Computed values

## (001) cubic Zr2C surface, 7.0 Å film
LDA results
remark: doubtful: it includes the strain energy of another functional's geometry
surface energy γ: 2.13 J/m^2

## Sn2CrHf6 (space group No. 189)
PET-OMat-S (machine-learned potential) results
average volume per atom: 21.1 Å^3/atom

## Ti2MoAl5 (space group P4/mmm)
LDA results
N(E) within ~0.4 eV of EF: 0.744 states/eV per atom

## MgScAu2 (space group Fm-3m), (110) surface, 14.0 Å film
r2SCAN results
vacuum work function: 3.82 eV

## ordered Ba0.75Ca0.25Se (space group No. 65)
PBEsol results
formation energy per atom: -2.02 eV per atom

## (110) BiHgBaNa surface (space group No. 216), 8.5 Å film
r2SCAN results
surface energy γ: 0.41 J/m^2

## Zn3AuIr2 (space group No. 65), neutral point defect Zn_{Ir}, 24-atom cell, from the pure elements
PBEsol results
E_f: 0.37 eV

## Zn6Au4Sr (space group No. 187), neutral point defect V_{Zn} (11-fold site), 33-atom cell, from the pure elements
TM results
remark: doubtful: it includes the strain energy of another functional's geometry
E_f: 1.17 eV

## Ge2SbTe4 (space group No. 2), point defect Se_{Te} (5-fold site), 1 in 20
r2SCAN results
remark: doubtful: it includes the strain energy of another functional's geometry
substitution energy: -0.14 eV

## GaFeSc4, (010) film, about 12 Å thick (on the ordered crystal's own axes), with Mg for the outermost Sc
MS-PBEl results
vacuum work function: 3.51 eV

## Ag4YMg6 (space group No. 187), point defect Au_{Mg} (4-fold site), 1 in 18
LDA results
remark: doubtful: it includes the strain energy of another functional's geometry
substitution energy: -0.54 eV

## Ga2Rh3V (space group No. 123)
HSE06 results
N(E) within ~0.2 eV of EF: 0.326 states/eV per atom

## Ir5Pt (space group P4/mmm), (110) surface, 7.7 Å film
HSE06 results
remark: doubtful: it includes the strain energy of another functional's geometry
surface energy γ: 3.21 J/m^2

## Bi4Si3O12 (space group No. 220), point defect Hg_{Bi}, 1 in 8
r2SCAN results
cell parameter a: 10.27 Å
mean dopant–neighbour distance over the 3 closest atoms: 2.335 Å
lattice volume change on a per-atom basis: -1.089 %

## Cu2CaSrF8 (space group No. 82), point defect In_{Cu} (site 2 of 2), 1 in 8
DD-r2SCANH results
calculated HOMO-LUMO energy gap ΔEHL: 4.527 eV
total magnetization of the cell: 6 μB
maximum spin magnetic moment on a single atom: 0.888 μB

## ilmenite SnMgO3
PBEsol results
G_VRH: 78.69 GPa
Hill-averaged Young's modulus: 201.4 GPa
stiffness matrix element C11: 289.0 GPa
stiffness matrix element C12: 124.3 GPa
stiffness matrix element C13: 83.69 GPa
stiffness matrix element C33: 228.9 GPa

## (001) Bi2Te2Se surface (space group No. 11), 11.9 Å film
HISS results
ionization potential (IP): 4.66 eV

## SnZrS4 (space group No. 12), sheet, 2 layers
rVV10 results
CBM effective mass: 0.63 m0

## La6In2N (space group Fm-3m)
r2SCAN results
N(E) within ~0.4 eV of EF: 0.927 states/eV per atom

## (010) BiPb2ScO6 surface (space group No. 14), 5.8 Å film
HSE06 results
E_vac − E_CBM: 3.00 eV

## (100) Ir2EuSi2 surface (space group No. 139), 4.1 Å film
r2SCAN results
vacuum work function: 4.24 eV

## Zn3Al2Zr3N8 (space group Cm)
r2SCAN results
cell parameter a: 11.37 Å
cell parameter along the b axis: 6.852 Å
cell length c: 5.278 Å

## CdNa2SiSe4 (space group No. 121)
TASK results
CBM effective mass: 0.50 m0

## (010) Ag2SiTe3 surface (space group No. 9), 6.6 Å film
r2SCAN results
E_vac − E_CBM: 5.11 eV

## Al4Pt2Ti (space group No. 166)
HSE06 results
N(E) within ~0.2 eV of EF: 0.326 states/eV per atom
spin polarization near EF: 44.19 %
maximum spin magnetic moment on a single atom: 0.994 μB

## MgRhCu2 (space group P4/mmm), neutral Cu vacancy, 32-atom cell, from the pure elements
PET-OMAD-S (machine-learned potential) results
E_f: 1.31 eV

## Rb2TeO4 (space group No. 139), point defect N_{O} (next to 2 Te), 1 in 20
r2SCAN+rVV10 results
substitution energy: 4.58 eV

## ordered PbS0.6Te0.4 (space group No. 166)
rSCAN results
remark: doubtful: it includes the strain energy of another functional's geometry
formation energy per atom: -0.59 eV per atom

## Ru2Co3Ni (space group P3m1)
PET-OMat-S (machine-learned potential) results
average volume per atom: 12.1 Å^3/atom

## Cu2In3 (space group P-3m1)
r2SCAN results
N(E) within ~0.4 eV of EF: 0.333 states/eV per atom

## (11-20) MoWTa2P4 surface (space group No. 187), 8.1 Å film
HSE06 results
calculated energy band gap: 0.00 eV

## In2Te5 (space group No. 12), sheet, 1 layer
HISS results
calculated energy band gap: 1.95 eV